Calculated properties

At the r2SCAN level, an In atom (bonded to 5 O; 3.60 Å from the defect) at an O vacancy (charge 0; the missing O was bonded to 1 In and 2 Ga; nearest metals Ga at 2.0 Å, In at 2.1 Å, Ga at 2.3 Å, In at 2.4 Å and In at 3.2 Å) in amorphous indium-gallium oxide (2:1 In:Ga) (remark: not checked against measurements; a learned potential made the glass; with the core hole its sign may differ) shows an initial-state ΔBE(In 1s) vs. the In mean in the defect-free film of -0.13 eV and a ΔEB(In 1s, initial state) with respect to the same site in the defect-free cell of 0.02 eV.